Simulation summary

[HSE06 hybrid DFT] ZnGaInO4 (P2/m), iron-for-gallium substitution (Fe_Ga), Ga and Zn ordered in rows, charge +1, spin 2, about Cs symmetry, nucleus: O with 1 Fe at 1.81 Å and 3 In at 2.33 to 2.34 Å, 1.81 Å from the atom with the most spin: principal ¹⁷O hyperfine value (smallest in size) = 7.40 MHz, principal ¹⁷O hyperfine value (middle in size) = -10.9 MHz, principal ¹⁷O hyperfine value (largest in size) = -11.2 MHz, core-polarization part of the isotropic ¹⁷O hyperfine coupling = -0.42 MHz
[PW6B95-D3(BJ)//ωB97X-D3(BJ)] reactant complex of the gas-phase reaction MoH2Cp2 + Si(OSiH3)3 → MoHCp2 + SiH(OSiH3)3, doublet; second reactant: a molecular model of an E′ centre, which is a threefold Si with an unpaired electron; surface modeled: silica (remark: not checked against measurements): enthalpy at 298 K relative to the separated reactants = -158.5 kJ/mol
[scalar-relativistic LDA] an isolated pair of neutral Rh and La atoms, lowest electronic state found, relative to the separate atoms (remark: not checked against measurements): interaction energy (0.35 Å apart) = 9226.7 eV, interaction energy (0.4 Å apart) = 6394.2 eV, interaction energy (0.45 Å apart) = 4605.8 eV, interaction energy (0.5 Å apart) = 3392.0 eV, interaction energy (0.6 Å apart) = 1889.2 eV, interaction energy (0.7 Å apart) = 1085.1 eV
[optB88-vdW//rev-vdW-DF2] transfer of one N(CH3)2 group from adsorbed Al(N(CH3)2)2(acac) to the Al/Co-terminated CoAl(110) surface to leave adsorbed Al(N(CH3)2)(acac), acac: acetylacetonate (remark: the same calculation in rev-vdW-DF2 missed its lab check; the program warned about an electronic state): activation barrier from the adsorbed reactant = 1.01 eV, energy of the transition state relative to the gas-phase reactant = -1.57 eV
[rev-vdW-DF2 on r2SCAN+rVV10 geometries] amorphous Hf2Si2O5N2, reaction Hf-O + H2O → Hf-OH + H-O of one molecule with one Hf-O bond, at one 2.36 Å bond picked as typical, with the attacked Hf bonded to 6 O and 1 N, and the leaving O to 3 Hf at angles of 91° and 124° to the bond (remark: barely checked against measurements; a learned potential made the glass; other bonds change too; probably about 0.2 eV too low, to judge by coupled cluster on molecules; the search is unsure in glasses with a metal): transition-state energy (relative to the free gas and the empty glass) = 1.09 eV, activation barrier (from the molecule's lowest state beside the bond) = 1.24 eV
[B2GP-PLYP-D3(BJ)//ωB97X-D3(BJ)] gaseous Co(CO)4, name: tetracarbonylcobalt (remark: not checked against measurements; the double hybrid and the other functionals disagree; spin-contaminated): vertical electron affinity = 6.02 eV, adiabatic electron affinity = 6.33 eV, anion vertical detachment energy = 6.25 eV
[rev-vdW-DF2] CH3CH2CH/Rh(111) (remark: some starts fell apart, so it may be short-lived): shortest bond from adsorbate C to surface Rh = 2.01 Å, shortest bond from adsorbate H to surface Rh = 1.72 Å, longest C-H bond length within the adsorbate = 1.25 Å, longest C-C bond length within the adsorbate = 1.53 Å
[transition-state theory with Eckart tunneling on PBE0-D3(BJ)//ωB97X-D3(BJ)] the gas-phase oxidative addition MoI4 + HCl → MoHClI4 (remark: the same calculation in ωB97M-V missed its lab check on rates; needs a change of spin, so may be far slower; may be far slower at low pressure; a path in another spin may be far faster): log10 of the rate constant in cm³ molecule⁻¹ s⁻¹ (100 °C, singlet path, high-pressure limit) = -30.4, log10 of the rate constant in cm³ molecule⁻¹ s⁻¹ (200 °C, singlet path, high-pressure limit) = -26.7, log10 of the rate constant in cm³ molecule⁻¹ s⁻¹ (300 °C, singlet path, high-pressure limit) = -24.2, log10 of the rate constant in cm³ molecule⁻¹ s⁻¹ (400 °C, singlet path, high-pressure limit) = -22.5